Calculated properties

According to ωB97M-V//ωB97X-D3(BJ), the gas-phase ion-pair formation e⁻ + SiMeCl2 → SiMeCl⁺ + Cl⁻ + e⁻ (remark: not checked against measurements) has a minimum energy thermochemically required for the reaction at 0 K of 8.23 eV. According to r2SCAN-D4//ωB97X-D3(BJ), dissociative ionization of gaseous MnH by electron impact to form Mn⁺ + H + 2 e⁻ (remark: not checked against measurements; a ground state's spin is unsure) has a minimum energy thermochemically required for the reaction at 0 K of 8.99 eV.